Calculated properties

Crystal	Symmetry	System	Functional	Remark	Result
anatase TiO2	I41/amd	Al on Ti's site, net spin 2 μB at charge +1 and 1 μB at charge 0	DFT-HSE06	the same atoms are lower as another defect; from an extrapolated curve; such barriers missed their lab check, and real ones can be far lower	classical capture barrier from the configuration-coordinate curves (electron capture at charge +1) 0.55 eV; Marcus capture barrier (electron capture at charge +1) 0.68 eV
Si DB with Si_2O backbonding near the HfO₂/Si(001) interface	-	0.4 Å into the Si from interface 1, the upper (001) face of Si against HfO2, total charge 0, reaction: Si-F + H2O → Si-OH + HF	HISS	one path at one site in one model; an end point may not be fully relaxed; not checked against measurements	reaction energy (final less initial state) 0.78 eV